the Ca-Co-Ni compound Ca$_8$CoNi$_3$ [Pm, No. 6] was studied in GGA-PBEsol, where its formation energy equals -0.05 eV per atom.
Within r²SCAN, K$_3$GaF$_6$ (potassium hexafluorogallate) [I4/m, No. 87] is found to have a formation energy of -3.06 eV per atom.
the Zr-Co-Ni compound Zr$_4$CoNi [I422, No. 97] was studied in GGA-PBEsol, where its formation energy equals -0.32 eV per atom.
Within MACE-MPA-0 (machine-learned potential), barium lanthanum potassium sulfide (BaLaKS$_3$) [Cmcm, No. 63] (remark: doubtful: the cell's symmetry or starting geometry may have kept it from a lower structure) is found to have a formation energy of -1.72 eV per atom.
the Zr-Ag-Ga compound ZrAg$_2$Ga [Fm$\bar{3}$m, No. 225] was studied in SOGGA, where its formation energy equals -0.17 eV per atom.
Within r²SCAN, SrBi2O6 [P-31m] is found to have a formation energy of -1.52 eV per atom.
Within GGA-PBEsol, B$_2$GaMn$_2$ [Cmmm, No. 65] is found to have a formation energy of -0.38 eV per atom.
Within PET-OMAD-S (machine-learned potential), Al$_3$As$_4$Ga$_3$Sb$_2$ [P3m1, No. 156] is found to have a formation energy of -0.24 eV per atom.
Within SevenNet-l3i5 (machine-learned potential), Cl$_2$OPu$_2$S [P$\bar{4}$m2, No. 115] is found to have a formation energy of -2.06 eV per atom.
Within DFT-LDA, CaAgTeI [R-3m] (remark: doubtful: it includes the strain energy of another functional's geometry) is found to have a formation energy of -1.19 eV per atom.
Within r²SCAN, scandium zinc silicide (Sc$_3$Zn$_4$Si$_4$) [Immm, No. 71] is found to have a formation energy of -0.41 eV per atom.
Na3LiO4 [Amm2] was studied in r2SCAN+D4 (remark: doubtful: it relaxed to a cell whose proportions differ from the given one's by over 8%), where its formation energy equals -1.25 eV per atom.
Within r²SCAN, the Mo-Ir-Co compound MoIrCo [P2$_1$/m, No. 11] is found to have a formation energy of -0.07 eV per atom.
Within DFT-LDA, the Co-In-Al compound CoInAl$_2$ [Cmcm, No. 63] (remark: doubtful: it includes the strain energy of another functional's geometry) is found to have a formation energy of -0.24 eV per atom.
Within r²SCAN, Ge$_6$Si$_5$Zr [C222, No. 21] is found to have a formation energy of 0.15 eV per atom.
Mo$_2$S$_4$SnTe$_2$ [Cm, No. 8] was studied in rVV10, where its formation energy equals -0.46 eV per atom.
iron cobalt silicide (Fe$_3$CoSi$_4$) [R3, No. 146] was studied in r²SCAN (remark: doubtful), where its formation energy equals -0.34 eV per atom.
Cu2CdSnSTe3 [Cm] was studied in HSE (remark: doubtful: it includes the strain energy of another functional's geometry), where its formation energy equals -0.37 eV per atom.
AlHgSbSe [R3m, No. 160] was studied in r²SCAN, where its formation energy equals -0.35 eV per atom.
Within DFT-LDA, niobium ruthenium germanide (NbRu$_5$Ge$_4$) [P4/mmm, No. 123] is found to have a formation energy of -0.26 eV per atom.
CdPPbSb [I2$_1$2$_1$2$_1$, No. 24] was studied in OFR2 (remark: doubtful: it includes the strain energy of another functional's geometry), where its formation energy equals 0.07 eV per atom.
Within MS-PBEl, C2N2Se3 [Pnma] (remark: doubtful: it includes the strain energy of another functional's geometry) is found to have a formation energy of 0.51 eV per atom.
chromium titanium tantalum nitride (Cr$_2$TiTaN$_4$) [Cm, No. 8] was studied in mBEEF (remark: doubtful: it includes the strain energy of another functional's geometry), where its formation energy equals -1.02 eV per atom.
Within r2SCAN+D3(BJ), As$_4$KN$_3$O$_6$ [P6/mmm, No. 191] is found to have a formation energy of -1.04 eV per atom.